Calculations on rhombohedral CuSnAsTe (0001) [#160] with RPBE (remark: relaxed again to a volume 9% larger than its try's) yield an adsorption energy of CO by RPBE of -0.50 eV, an adsorption energy of COOH by RPBE of 0.33 eV and an adsorption energy of CO less that of COOH by RPBE of -0.83 eV.
With RPBE, we obtain for orthorhombic PdGeSb (010) [#61] an adsorption energy of CO by RPBE of -0.18 eV, an adsorption energy of COOH by RPBE of -0.03 eV and an adsorption energy of CO less that of COOH by RPBE of -0.14 eV.
With RPBE, we obtain for tetragonal Ti₂Ru (001) [#139] an adsorption energy of CO by RPBE of -3.272 eV.
Calculations on cubic Y₂Ir₆B (111) [#225] with RPBE yield an adsorption energy of CO by RPBE of -2.099 eV.
Calculations on rhombohedral CuSnPSe (0001) [#160] with RPBE (remark: relaxed again to a volume 8% larger than its try's) yield an adsorption energy of CO by RPBE of -0.51 eV, an adsorption energy of COOH by RPBE of 0.42 eV and an adsorption energy of CO less that of COOH by RPBE of -0.93 eV.
Calculations on monoclinic MnRuSb₆ (010) [#12] (slab: large) with RPBE yield an adsorption energy of CO by RPBE of -1.29 eV.
With RPBE, we obtain for the (001) surface of TiTaN [P4/nmm] an adsorption energy of CO by RPBE of -0.45 eV.
With RPBE, we obtain for tetragonal AgCuHgGeTe₄ (110) [#82] an adsorption energy of CO by RPBE of -0.66 eV.
Calculations on a (100)-oriented surface of iridarsenite (iridium diarsenide) with RPBE yield an adsorption energy of CO by RPBE of -1.18 eV.
Calculations on the (041) surface of LiAu5Zn2 [Pbam] with RPBE yield an adsorption energy of CO by RPBE of -0.08 eV.
With RPBE, we obtain for orthorhombic Ca₃Pd₂AsP₂ (010) [#63] an adsorption energy of CO by RPBE of -0.53 eV.
With RPBE, we obtain for hexagonal Zr₅InPb₃ (10-10) [#193] an adsorption energy of CO by RPBE of -2.359 eV.
Calculations on tetragonal Li₃DyPd₈Sn₄ [#123] with RPBE yield an adsorption energy of CO by RPBE of -0.88 eV.
Calculations on tetragonal LaAlSi (001) [#109] with RPBE yield an adsorption energy of CO by RPBE of -1.26 eV.
With RPBE, we obtain for orthorhombic YZr₂Sn (001) [#63] an adsorption energy of CO by RPBE of -3.44 eV.
With RPBE, we obtain for orthorhombic HfMoGe (210) [#62] an adsorption energy of CO by RPBE of -1.854 eV.
Calculations on hexagonal MoIr₃ (0001) [#194] with RPBE yield an adsorption energy of CO by RPBE of -1.61 eV.
Calculations on hexagonal Zr₅RuSb₃ (10-10) [#193] with RPBE yield an adsorption energy of CO by RPBE of -1.769 eV.
With RPBE, we obtain for the (112) surface of ZrCu6Si2 [P4/mmm] an adsorption energy of CO by RPBE of -0.86 eV, an adsorption energy of COOH by RPBE of -0.81 eV and an adsorption energy of CO less that of COOH by RPBE of -0.06 eV.
Calculations on cubic HfRu₃B (111) [#221] (slab: large) with RPBE yield an adsorption energy of CO by RPBE of -2.24 eV.
With RPBE, we obtain for PrMg4Pd2 [P42/mnm] (remark: −0.83 eV on another face) an adsorption energy of CO by RPBE of -1.033 eV.
Calculations on rhombohedral TaFe (0001) [#166] with RPBE yield an adsorption energy of CO by RPBE of -1.996 eV.
Calculations on kesterite CZGeS (100) [#82] with RPBE yield an adsorption energy of CO by RPBE of -0.71 eV.
With RPBE, we obtain for monoclinic Ag₂ZnSiO₄ (010) [#7] (slab: large) an adsorption energy of CO by RPBE of -0.50 eV.
With RPBE, we obtain for trigonal Pt₃Bi₄Te₂ (10-11) [#143] an adsorption energy of CO by RPBE of -0.66 eV, an adsorption energy of COOH by RPBE of -0.34 eV and an adsorption energy of CO less that of COOH by RPBE of -0.32 eV.
With RPBE, we obtain for In4GeBi4 [I4/m] an adsorption energy of CO by RPBE of -0.01 eV.
With RPBE, we obtain for the (211) surface of tetragonal Fe2B [I4/mcm] an adsorption energy of CO by RPBE of -1.68 eV, an adsorption energy of COOH by RPBE of -0.94 eV and an adsorption energy of CO less that of COOH by RPBE of -0.75 eV.
Calculations on orthorhombic La₂NiIr₂ (010) [#64] with RPBE yield an adsorption energy of CO by RPBE of -2.24 eV.
Calculations on the (001) surface of MoRu2 [Cmcm] with RPBE yield an adsorption energy of CO by RPBE of -1.64 eV.
Calculations on hexagonal Hf₆PtAl₂ (11-21) [#189] with RPBE yield an adsorption energy of CO by RPBE of -2.995 eV.
With RPBE, we obtain for tetragonal Ta₄Nb₂W₃ (001) [#139] (slab: large) an adsorption energy of CO by RPBE of -3.272 eV.
Calculations on cubic Zr₃Cu₂Zn [#227] with RPBE (remark: −3.23 eV on another face) yield an adsorption energy of CO by RPBE of -3.68 eV.